DFT results

According to HSE06 hybrid DFT, ordered InSb0.5P0.5 (space group #122) has a calculated bandgap energy of 0.76 eV.